First-principles data

Ba3In2O6 (space group I4/mmm) was studied in vdW-DF-C09 (remark: doubtful: it includes the strain energy of another functional's geometry), where its ΔHf equals -2.4 eV/atom.

Within LDA, rhombohedral ScInSb2Se6 (space group #160) is found to have a lowest optical-branch frequency at the BZ center (negative for an imaginary mode) of 17.69 cm^-1.